Simulation summary

Formula, Case, Theory, Remark, Result
Ru at the Σ11 (113)[1-10] symmetric tilt grain boundary of fcc Rh, areal solute density 1/0.84 nm⁻², r²SCAN, not checked against measurements, "ΔE_seg,FS from substitutional bulk Rh, minimum-energy site on either fracture surface, negative if bound -0.01 eV"
Cl at the coincidence interface of Rh(111) with N-terminated WC-type TaN(0001), "one solute atom per 1.00 nm², matched at 16:13 surface cells, rotated by 13.9°, TaN strained by 1.5% and 1.5%", r²SCAN, "not checked against measurements; an idealized interface, with no sites tried inside the TaN; the fracture surfaces are metastable; the host has moments that may be an artifact", "free-surface segregation energy, solute on the TaN fracture surface, referenced to a substitutional site in bulk rhodium (negative if bound) -6.45 eV"
interfacial F at coincident Rh(111)/w-AlN(000-1) (N-terminated), "Γ = 1/0.75 atoms/nm², 4:3 interface supercell, twisted by 30°, AlN lattice strained -0.1% and -0.1%", r²SCAN, "not checked against measurements; an idealized interface, with no sites tried inside the AlN; a lower, rearranged form isn't counted; a lower, rearranged form on a fracture surface isn't counted; includes a transfer of charge that parted faces wouldn't have", "free-surface segregation energy, solute on the AlN fracture surface, referenced to a substitutional site in bulk rhodium (negative if bound) -3.38 eV"
Ti at the Rh/TiN coincidence phase boundary with (111) planes facing each other and N-terminated TiN, "Γ = 1/1.00 atoms/nm², 16:13 interface supercell, twisted by 13.9°, TiN lattice strained -0.4% and -0.4%", r²SCAN, "not checked against measurements; an idealized interface, with no sites tried inside the TiN; the host has moments that may be an artifact", "free-surface segregation energy, solute on the TiN fracture surface, referenced to a substitutional site in bulk rhodium (negative if bound) -1.27 eV"